Computed values

a-SiO₂, 1.4 free OH per square nanometre, ligand transfer O* + SO2Cl2 → O-SO2Cl* + Cl*, which hands Cl to a top Si atom (originally bonded to 4 O), 1.45 nm² cell by r²SCAN+rVV10 (remark: one patch of a glass that a learned potential made; the site is in a strained three-membered ring; the surface is metastable, as it has a lower form) -> Bader charge of the reacting Si atom at the transition state 3.26 e, Bader charge of the reacting O atom at the transition state -1.43 e, Bader charge of the reacting S atom at the transition state 2.93 e, Bader charge of the reacting Cl atom at the transition state -0.41 e